DFT results

Crystal, Symmetry, Case, Theory, Remark, Result, lab value
TiAg2BaS4, I222, "neutral Ba monovacancy, 32-atom supercell, elemental reference states", r2SCAN+D3(BJ), doubtful: it includes the strain energy of another functional's geometry, ΔE_f 6.8 eV, -
SnHfC2, Cm, -, GGA-PBEsol, doubtful: it includes the strain energy of another functional's geometry, formation energy from the elements 0.3 eV per atom, -
AlSc2(10-10) slab, P6_3/mmc, 8.4 Å slab, GGA-PBEsol, -, E_surf 1.6 J/m², -
Ni2Ge(11-20) slab, P6_3/mmc, 4.0 Å slab, GGA-PBEsol, -, E_surf 1.6 J/m², -
Fe2O3, R-3c, "(0001) surface, 6.6 Å film", GGA-PBEsol, -, mean nearest-neighbour (NN) spacing 1.847 Å; slab thickness d between the centres of the outermost atoms 5.149 Å; minimum nearest-neighbour distance 1.813 Å, -
InSc5N6, P2/m, "neutral N monovacancy (site 4 of 4), 24-atom host supercell", GGA-PBE, -, "avg. 1NN radial relaxation around the defect (+ outward, − inward) 0.070 Å; largest displacement magnitude among host-lattice atoms 0.078 Å", -
VSe, P6_3/mmc, -, GGA-PBEsol, -, D(E) averaged from about 0.2 eV below to about 0.2 eV above E_F 0.978 states/eV per atom; mean Fermi speed 2.242 10⁵ m/s; spin polarization near the Fermi level 44.91 %; highest spin moment of any atom 1.723 μB, -
Ni2Co, P-3m1, -, GGA-PBEsol, -, V/N 10 Å³/atom, -
SnGeSi8, R3m, "substitutional Ga impurity at the Sn site, substitution level 1/4", GGA-PBE, -, unit-cell parameter a 3.944 Å; unit-cell edge length c 48.77 Å; mean dopant-site bond length (CN = 4) 2.420 Å; change in average atomic volume -1.252 %, -
Co2NiSiGe(11-20) slab, P3m1, 7.6 Å slab, rSCAN, doubtful: it includes the strain energy of another functional's geometry, E_surf 1.9 J/m², -
fcc Ir(001) slab, -, 7.7 Å slab, AM05, doubtful: it includes the strain energy of another functional's geometry, E_surf 3.3 J/m², -
Fe6Mn(100) slab, C2/m, 10.1 Å slab, r²SCAN, doubtful: it includes the strain energy of another functional's geometry, E_surf 2.3 J/m², -
TaWSe2Te2, P3m1, "neutral Ta interstitial, 24-atom cell", rev-vdW-DF2, -, largest displacement magnitude among host-lattice atoms 1.915 Å, -
Cu4SrAs2, R-3m, "neutral Sr monovacancy, 28-atom supercell, elemental reference states", PET-OMat-S (machine-learned potential), -, ΔE_f 2.7 eV, -
GeSi2O6, C2, -, SevenNet-0 (machine-learned potential), -, V/N 14 Å³/atom, -
Ru3LaSi2, P6/mmm, -, revTPSS, -, computed band gap 0.0 eV, "Ru3LaSi2 (phase not stated): band gap 0 eV (a metal, no gap)"
Cs2O6BrCl, Cm, -, GGA-PBEsol, -, frequency of the lowest Γ-point optical mode (negative values denote imaginary frequencies) 44.10 cm-1; direction-averaged optical dielectric constant 2.770, -
Zn5S3Se2(11-20) slab, R3m, 5.7 Å slab, LDA, -, ionization potential (IP) 6.1 eV, -
Cd4ZnS4Te, I-4m2, -, PET-OMat-S (machine-learned potential), -, formation energy from the elements -0.6 eV per atom, -
AgSbBr4, P2/m, "neutral Ag vacancy, 24-atom cell", PBE+D3(BJ), -, total magnetization of the cell 0.999 μB; highest spin moment of any atom 0.215 μB, -
NbScC2(11-20) slab, R-3m, 6.4 Å slab, GGA-PBE, -, work function φ 3.3 eV, -
Al5Cu3Ru2, C2/m, -, GGA-PBEsol, -, bulk modulus K 162 GPa, -
Ti2SrBaO6, R3m, "substitutional F impurity at the O site (6-fold site), dopant: F, 16.7%", GGA-PBE, -, unit-cell parameter a 5.725 Å; unit-cell edge length c 13.93 Å; avg. dopant–NN distance 2.195 Å; change in average atomic volume 1.055 %, -
SnGe, P3m1, -, PBEsol+D3(BJ), -, D(E) averaged from about 0.2 eV below to about 0.2 eV above E_F 0.132 states/eV per atom, -
AlIn2P2As(010) slab, Cm, 10.3 Å slab, GGA-PBEsol, -, computed direct band gap 1.339 eV, -
InTi2N, P63/mmc, -, LDA, -, D(E) averaged from about 0.4 eV below to about 0.4 eV above E_F 0.549 states/eV per atom, -
CsKH2, R-3m, "Ba substituting for Cs, 1 in 7", PBE+D3, "doubtful: the k-mesh, or the interpolation on it, may be too coarse", total magnetization of the cell 0.396 μB; highest spin moment of any atom 0.113 μB, -
low cristobalite (SiO2), -, "(001) slab, 8.9 Å slab", LDA, -, CBM depth below vacuum 4.9 eV, "SiO2 (amorphous): electron affinity 0.9 eV (300 K, approximate)"
Co2CaAs2, I4/mmm, -, GGA-PBEsol, -, V/N 16 Å³/atom, -
Li4PCl(11-20) slab, R-3m, 10.5 Å slab, PBE0@PBE, -, CBM depth below vacuum 2.2 eV, -
VAlO4(100) slab, I-4m2, 3.7 Å slab, LDA, -, CBM depth below vacuum 5.4 eV, -
Nb2AsP, Pc, -, SevenNet-l3i5 (machine-learned potential), -, ΔE_mix vs. I41md NbP and I41md NbAs -0.461 meV atom⁻¹, -